Simulation summary

orthorhombic YRhO3 (Pnma, No. 62); HSE06; ΔEf: -2.37 eV per atom
Ca2(O2)F2 (P-3m1); r2SCAN+rVV10; ΔEf: -3.17 eV per atom